First-principles data

| Compound | System | Functional | net restoring force F acting on the recoiling Si(SiH)F<sub>2</sub> at 63.56 fs [eV/Å] | net restoring force F acting on the recoiling Si(SiH)F<sub>2</sub> at 74.91 fs [eV/Å] |
|---|---|---|---|---|
| H-passivated Si(111) (initially one H per top-layer Si) with HF added at a coverage of 1.7 nm⁻² | recoil ejection of Si(SiH)F2 from the surface, one run with Si(SiH)F<sub>2</sub> recoiling as a unit at an initial 24.88 eV along the outward normal, bound to the surface by 3 Si–Si bonds, its Si starting 2.98 Å below the uppermost atom, 1.15 nm² supercell at 0 K | r²SCAN molecular dynamics | -0.20 | -0.06 |